First-principles data

We ran r2SCAN+rVV10 with PBEsol's Born charges and ε∞ on perovskite SrTiO3 with 1 Sr replaced by Ba in a supercell of 4 formula units ((111) film at -2% biaxial strain, space group Pm, pseudocubic axes a ≤ b ≤ c, single domain at 0 K and fixed strain) (remark: this method missed its lab check; functionals disagree on how polar it is; for one orientation of the dopants; seems to include a switch that may be irreversible; the cell is polar, so this may be a frozen ferroelectric's response; r2SCAN+rVV10 missed a lab check of how strain shifts anatase's soft mode; omits the quantum motion that keeps real SrTiO3 non-polar) and found that its out-of-plane polarization change ΔP_⊥ under a field of 1 MV/cm applied in the softer sense is 38.07 μC cm⁻² and its volumetric energy storage density (ESD) at 1 MV/cm across the film thickness in the softer bias polarity is 5.69 J/cm³.
We ran a collision-limit estimate on r2SCAN-D4//PBE0-D3(BJ) on the gas-phase reaction Mg(dmamp)2 → Mg(dmamp) + dmamp (dmamp: 1-dimethylamino-2-methyl-2-propoxo) (remark: not checked against measurements) and found that its upper limit of log10 k∞ (k∞ in s⁻¹) at 200 °C is -27.1, its upper limit of log10 k∞ (k∞ in s⁻¹) at 300 °C is -18.5 and its upper limit of log10 k∞ (k∞ in s⁻¹) at 400 °C is -12.5.
When a C atom (in C4H9S; bonded to 2 H and 2 C; the higher in binding energy of 2 such) of reacted BuSH (split into C4H9S (on Mo) and H (on Mo)) on adsorbate-free Mo (110) facet (at a coverage of 0.89/nm²) is calculated with PBEsol ΔSCF on r2SCAN+rVV10 geometries (remark: its lab check passed, but had no case like this; other products may be lower), the C 1s XPS peak position on a Fermi-referenced binding-energy scale calibrated with one measured line is 285.00 eV.
When regular Hf-O bonding site near the all-amorphous interface of HfO2 on In3GaZn2O8 (1.7 Å into the amorphous HfO2 from interface 2, total charge 0, reaction: Hf-O + H2 → Hf-H + H-O) is calculated with r2SCAN+rVV10 (remark: one path at one site in one model; not checked against measurements), the E_IS relative to neutral site + H2(g) is 0.73 eV, the energy at the top of the minimum-energy path relative to the unreacted neutral site and isolated H2 is 1.86 eV and the energy of the reaction-path end point relative to the neutral site and H2 at infinite separation is 1.38 eV.